## Si–O bond scission in Si(OH)2F-OSi(OH)3, a molecular model of SiO2, via acidic hydrolysis with H3O⁺ in water, 3 further explicit waters, etchant at 1 mol/L, associative path
ωB97M-V/C-PCM//B3LYP-D4 results
remark: this method missed its lab check; probably too high, as the hydronium must stay beside the bond
Gibbs energy barrier at 25 °C (largest rise from the reactants or any minimum reached first): 85.6 kJ/mol
log10 of the Eyring rate per bond in s⁻¹ (25 °C, 1 mol/L of etchant): -2.2

## gaseous SnH2Br2, name: dibromodihydridotin
binary-encounter-Bethe (BEB) theory on Hartree-Fock orbitals with an ωB97M-V threshold results
remark: not checked against measurements
electron-impact ionization rate coefficient (Maxwellian electrons, kT = 2 eV): 3.6e-16 m³/s
electron-impact ionization rate coefficient (Maxwellian electrons, kT = 3 eV): 3.2e-15 m³/s
electron-impact ionization rate coefficient (Maxwellian electrons, kT = 5 eV): 2.1e-14 m³/s
electron-impact ionization rate coefficient (Maxwellian electrons, kT = 10 eV): 1e-13 m³/s

## amorphous InGaZnO4 of low density (5.53 g/cm³), O atom (neighbours Ga at 1.86 Å (which has 4 O), In at 2.20 Å (6 O), In at 2.22 Å (5 O), In at 2.29 Å (5 O)), defect-free, quenched sample 1, 1 eV broadening, energy scale calibrated to ZnO's measured peak
r2SCAN with a full core hole results
remark: not checked against measurements; a learned potential made the glass
peak cross-section of the O K-edge absorption (1st of 3 peaks): 1.05 Mb
peak cross-section of the O K-edge absorption (2nd of 3 peaks): 0.69 Mb
peak cross-section of the O K-edge absorption (3rd of 3 peaks): 0.81 Mb

## amorphous SiO2 with 4.1 OH per nm², reaction O-H* + O-HfBr3* → (O)2HfBr2* + HBr (later ligand exchange; following O-H* + HfBr4 → O-HfBr3* + HBr; the grafted Hf is bonded to one O and one OH of the surface), 1.45 nm² cell
r2SCAN+rVV10 results
remark: one patch of a glass that a learned potential made
zero-point correction to the activation barrier: -0.17 eV
zero-point correction to the reaction energy (to the separated products): -0.17 eV

## gaseous SiF3(OSiMe3), name: trifluoro(trimethylsiloxy)silane
ωB97M-V//ωB97X-D3(BJ) results
C 2p share of the orbital emptied by vertical ionization: 60 %
O 2p share of the orbital emptied by vertical ionization: 14 %
Si 3p share of the orbital emptied by vertical ionization: 12 %
H 1s share of the orbital emptied by vertical ionization: 7 %
root-mean-square radius of the orbital emptied by vertical ionization: 1.9 Å

## pair of neutral Ga and Xe atoms in vacuum, lowest electronic state found
scalar-relativistic r2SCAN results
highest occupied orbital energy (0.3 Å apart): -1.99 eV
highest occupied orbital energy (0.35 Å apart): -1.93 eV
highest occupied orbital energy (0.4 Å apart): -1.29 eV
highest occupied orbital energy (0.45 Å apart): -3.29 eV
highest occupied orbital energy (0.5 Å apart): -3.89 eV
highest occupied orbital energy (0.6 Å apart): -3.07 eV

## amorphous In-Ga-Zn-O (In:Ga:Zn = 4:2:3), H atom (of a hydroxyl; nearest O at 0.974 and 2.12 Å; its O has In at 2.14 Å (which has 5 O), In at 2.22 Å (6 O)) at interstitial H (charge -1; as a hydroxyl; nearest metals In at 2.6 Å, In at 2.7 Å, In at 3.0 Å, Zn at 3.0 Å and In at 3.2 Å)
r2SCAN results
remark: such values missed their lab check, which had only other elements; a learned potential made the glass; metals trap two of the electrons, and in HSE06 such forms are almost never as stable as charge +1
quadrupole coupling C_Q of ²H: 0.274 MHz
field-gradient asymmetry η: 0.02

## EtOH adsorbed on bare Mo(110), coverage 0.89 per nm², intact
rev-vdW-DF2 results
remark: the same calculation in r2SCAN+rVV10 missed its lab check
adsorption energy (negative if bound): -0.93 eV

## dissociation of adsorbed CH3OH into adsorbed CH2OH and H on Ru(10-15) with 1.8 preadsorbed ethylbenzene molecules per nm², 1.69 nm² cell, PhEt: ethylbenzene
harmonic transition-state theory on RPBE//rev-vdW-DF2 results
log10 of the backward rate constant in s⁻¹ (300 °C, per site at unit coverages): 3.1

## reaction Cu(P(CH3)3)(acac)* → Cu(P(CH3)3)* + acac* on Al-terminated θ-CuAl2(001), acac: acetylacetonate
harmonic transition-state theory on r2SCAN+rVV10//rev-vdW-DF2 results
remark: the same calculation in rev-vdW-DF2 missed its lab check on barriers; the barrier may be too low, as DFT didn't follow the whole path
log10 of the reaction probability per collision from the gas (300 °C): 0.0

## near-interfacial H_i defect in the a-HfO2/single-layer MoS2 heterostructure, 4.3 Å into the amorphous HfO2 from interface 1, bonded to 1 Hf + 1 O at charge +1, bonded to 2 Hf at charge -1
r2SCAN+rVV10 results
remark: one site in one model; a metastable level in HSE06; its depth differs with its charge; the same calculation in HSE06 missed its lab check
transition level above valence band of monolayer MoS2 (0/-1): 0.57 eV

## alpha-Al2O3, carbon-on-aluminum substitution next to a zinc-on-aluminum substitution, charge 0
r2SCAN results
remark: such values missed their lab check
initial-state O 1s binding-energy shift from the perfect crystal (one atom 3.8 Å from the defect's centre): -1.12 eV

## cubic Rh [Fm-3m], in shear on (111) along [1-10], other stresses relaxed
RPBE results
true shear stress (at 1.4% shear strain): 1.77 GPa
true shear stress (at 3.5% shear strain): 4.38 GPa
true shear stress (at 7% shear strain): 8.29 GPa
true shear stress (at 10.5% shear strain): 11.2 GPa
true shear stress (at 12.2% shear strain): 12.1 GPa
true shear stress (at 14% shear strain): 12.6 GPa

## Si(100)-(2×1) passivated with one Cl per dimer atom (two per dimer), etch step (*Ge)SiCl3 + HCl(g) → *GeH + SiCl4(g) (HCl breaking the last Si-Ge back bond; once the site has reacted with 2 Cl2; Ge in place of two of the site's Si neighbours), 1.18 nm² cell
rev-vdW-DF2//r2SCAN+rVV10 results
remark: not checked against measurements; includes the strain of a crowded layer
adsorption energy before reaction (negative if bound): -0.20 eV

## amorphous Si3N4 with surface densities of 4.3 NH2 and 4.3 NH per nm², inhibitor layer of acetylacetone (enol) (bound by Hacac + NH2* → C5H7O2* + NH3), 1.16 nm² cell
rev-vdW-DF2//r2SCAN+rVV10 results
remark: r2SCAN+rVV10 missed its lab check on layers' densities and losses; one patch of a glass that a learned potential made; the slab has a lower form; this layer may not form
reaction energy per added molecule (from 0 to 0.9 per nm²): -0.37 eV
reaction energy per added molecule (from 0.9 to 1.7 per nm²): -0.19 eV
reaction energy per added molecule (from 1.7 to 2.6 per nm²): -0.35 eV
reaction energy per added molecule (from 2.6 to 3.4 per nm²): 0.07 eV
reaction energy per added molecule (from 3.4 to 4.3 per nm²): 2.01 eV

## amorphous form of In2O3, O atom (bonded to 3 In; to 4 In without the defect; 3.58 Å from the defect) at an O vacancy holding one H (charge -1; as H on metal; the missing O was bonded to 3 In; nearest metals In at 1.8 Å, In at 1.9 Å, In at 2.2 Å, In at 3.5 Å and In at 3.5 Å)
HSE06 on r2SCAN geometries results
remark: such values missed their lab check; a learned potential made the glass; it may ionize in a larger cell; metals trap two of the electrons, and in HSE06 such forms are almost never as stable as charge +1
quadrupole coupling C_Q of ¹⁷O: 3.78 MHz

## Σ11 (554)/(-1-18)[1-10] asymmetric tilt grain boundary in bcc Nb
PBEsol results
remark: the same calculation in r2SCAN missed its lab check
grain boundary energy: 1.324 J/m²

## NiAs-type PtSb, r2SCAN structure
LAK + Boltzmann transport with a constant mean free path results
remark: the same calculation in r2SCAN missed its lab check
apparent carrier density from the size of the mean Hall coefficient at 295 K: 4.00 ×10²² cm⁻³
Hall mobility at 295 K per nm of mean free path: 1.37 cm²/(V s)

## Ag [Fm-3m], adsorbed atomic S on the (111) surface, unreconstructed, with the A step (close-packed, with a square microfacet), on the vicinal (557) surface with terraces 14.1 Å wide, one S per 8.6 Å of step, with S at the step, in an hcp hollow, bonded to 1 Ag of the step's foot and 2 Ag of the terrace
PBEsol results
height above the unrelaxed step edge: -0.55 Å
offset from the unrelaxed step edge towards the lower terrace: 3.29 Å
shortest S-Ag distance: 2.43 Å

## 4H-SiC [P6_3mc], fluorine-on-carbon substitution next to a phosphorus-on-silicon substitution, 4H polytype, charge 0, C1 symmetry, atom: the defect's F, with 2 Si as neighbours
r2SCAN results
bond angle Si-F-Si: 152 degrees

## adlayer of hydrogen atoms on the Ni/Si-terminated NiSi(010) slab (bulk lattice parameters b < a < c), 1.16 nm² cell
harmonic free energies on rev-vdW-DF2 results
remark: not checked against measurements; rough, and ignores reactions
equilibrium coverage (200 °C, under 10 Pa of H2): 0.0 per nm²
equilibrium coverage (300 °C, under 10 Pa of H2): 0.0 per nm²
equilibrium coverage (400 °C, under 10 Pa of H2): 0.0 per nm²

## amorphous GaZnO_x (Ga/Zn = 1/1), O atom (neighbours Ga at 1.86 Å (which has 4 O), Ga at 1.88 Å (4 O), Zn at 2.12 Å (5 O); H at 2.27 Å; 2.27 Å from the defect) at interstitial H (charge 0; as H on metal; nearest metals Zn at 1.8 Å, Zn at 1.9 Å, Ga at 2.5 Å, Ga at 3.2 Å and Zn at 3.5 Å)
HSE06 on r2SCAN geometries results
remark: a learned potential made the glass; the structure isn't a minimum in HSE06; this form is never the stable one in HSE06
isotropic ¹⁷O hyperfine coupling: -24.9 MHz
principal ¹⁷O hyperfine value (smallest in size): -8.9 MHz
principal ¹⁷O hyperfine value (middle in size): -9.3 MHz
principal ¹⁷O hyperfine value (largest in size): -56.4 MHz

## amorphous Ga2O3, Ga atom (bonded to 6 O; to 5 O without the defect; 3.97 Å from the defect) at an O vacancy (charge 0; the missing O was bonded to 3 Ga; nearest metals Ga at 1.7 Å, Ga at 1.9 Å, Ga at 3.1 Å, Ga at 3.2 Å and Ga at 3.7 Å)
LAK on r2SCAN geometries results
remark: such values missed their lab check; a learned potential made the glass; includes a lasting rearrangement of the glass
quadrupole coupling C_Q of ⁷¹Ga: 13.0 MHz

## orthorhombic TiSi2 [Fddd], lanthanum diffusion via vacancies, on Si's site, paired with a vacancy of Si, axes a < b < c, rich limits set by the pure elements or spontaneous vacancies, ignoring other compounds
PBEsol on r2SCAN geometries results
remark: the same calculation in r2SCAN missed its lab check; may not be converged with the cell's size; diffusion in real samples may be far faster
activation energy of diffusion with equilibrium vacancies (Ti-rich): 2.16 eV
activation energy of diffusion with equilibrium vacancies (Si-rich): 3.17 eV